Calculations on a Zn atom (bonded to 4 O; 3.40 Å from the defect) at an O vacancy holding one H (charge -1; as H on metal; the missing O was bonded to 1 In and 3 Zn; nearest metals Zn at 1.7 Å, In at 2.0 Å, Zn at 2.3 Å, Zn at 3.1 Å and Zn at 3.2 Å) in InGaZnO₄ in a low-density amorphous state at 4.75 g/cm³ with r²SCAN (remark: not checked against measurements; a learned potential made the glass; it may ionize in a larger cell; metals trap two of the electrons, and in HSE06 such forms are almost never as stable as charge +1; without the cell's charged background, about 0.2 eV higher per unit of positive charge; with the core hole its sign may differ) yield an initial-state zinc 1s core-electron binding energy minus its mean value in the film without defects of 0.23 eV and a Zn 1s binding energy shift in the initial-state approximation, relative to the same atom without the defect of 0.43 eV.